We ran hybrid DFT (HSE06) on interstitial O atom in the vicinity of the a-Al₂O₃/a-InGaZnO₄ interface (3.0 Å into the amorphous InGaZnO4 from interface 2, bonded to 1 In + 1 O + 1 Zn at charge 0, bonded to 1 Al + 2 In + 1 Zn at charge -2, Fermi level at the VBM of amorphous InGaZnO4, against O2 molecules) (remark: one site in one model; not converged with the cell's size; its depth differs with its charge; not checked against measurements) and found that its formation energy for a defect charge of -1 is 2.91 eV. We ran HSE06+D3(BJ) on V_Mo near the a-HfO₂/1L-MoS₂ interface (3.0 Å into the monolayer MoS2 from interface 1, at a site bonded to 6 S, Fermi level at the VBM of monolayer MoS2, against bcc Mo) (remark: one site in one model; the carrier is trapped on other atoms nearby; not converged with the cell's size; a hybrid's energy for a metal is a doubtful reference; not checked against measurements) and found that its formation energy for a defect charge of -2 is 10.32 eV and its formation energy for a defect charge of -3 is 12.46 eV. When CH₂ adsorbed on the CH₃-precovered (7.9 nm⁻²), Al/Rh-terminated RhAl(110) surface (periodic surface cell of 1.01 square nanometres) is calculated with optB88-vdW//rev-vdW-DF2 (remark: the same calculation in rev-vdW-DF2 missed its lab check on clean surfaces), the E_f (vs. CH₄(g), H₂(g)) is 2.06 eV and the weakening of adsorption relative to the clean surface (positive if weaker) is 0.72 eV. When cyclo[CH₂CHCHCHCHCH] on the Si/Ti-terminated C54 TiSi₂(131) surface (a < b < c setting) is calculated with RPBE//rev-vdW-DF2 (remark: the same calculation in rev-vdW-DF2 missed its lab check), the E_f (vs. CH₄(g), H₂(g)) is 7.25 eV. We ran rev-vdW-DF2 on H on hfac-precovered Rh(111) (1.3 hfac nm⁻²) (1.57 nm² cell, hfac: hexafluoroacetylacetonate) (remark: this method missed its lab check on clean surfaces) and found that its E_f [reference species: H₂(g)] is -0.50 eV. When SiHI₂ adsorbed on (112)-oriented, Si-terminated tetragonal WSi₂ after prior adsorption of 5.6 I atoms/nm² (periodic surface cell of 1.24 square nanometres) is calculated with RPBE//rev-vdW-DF2 (remark: the same calculation in rev-vdW-DF2 missed its lab check on clean surfaces; the surface itself rearranges; the layer rearranges into a higher form than its reference, and a lower one may exist; the layer has a lower arrangement that the search missed; may include a further rebuilding of the surface), the formation energy relative to HI(g), SiH₄(g) and H₂(g) is 0.50 eV. When V_O near the orthorhombic Hf₀.₅Zr₀.₅O₂(100)/amorphous Al₂O₃ interface (2.3 Å into the amorphous Al2O3 from interface 1, at a site bonded to 3 Al, Fermi level at the VBM of orthorhombic Hf0.5Zr0.5O2, against O2 molecules) is calculated with HISS (remark: one site in one model; a lower structure may be missing; not checked against measurements), the formation energy for a defect charge of +2 is -2.64 eV. When N_O point defect close to the interface of amorphous HfO₂ on amorphous InGaZn₄O₇ (0.2 Å into the amorphous InGaZn4O7 from interface 2, at a site bonded to 2 Hf + 1 Zn, Fermi level at the VBM of amorphous InGaZn4O7, against N2 molecules and O2 molecules) is calculated with DFT (r2SCAN) (remark: one site in one model; not converged with the cell's size; not checked against measurements), the formation energy for a defect charge of +5 is -0.50 eV.